Calculated properties

CoNiZrTiO6 [R3]
functional: r2SCAN
largest spin moment on one atom: 2.588 μB

orthorhombic perovskite CaMnO3, (100) facet, 10.6 Å slab
functional: LDA
remark: not the ground state
largest spin moment on one atom: 2.600 μB

In2Ge2O7 [Fd-3m], magnesium atom occupying an indium lattice site, site fraction 1/8
functional: PBE
largest spin moment on one atom: 0.048 μB

CdCl2-type CoCl2 [R-3m], sheet, 1 layer
functional: MS2
largest spin moment on one atom: 2.546 μB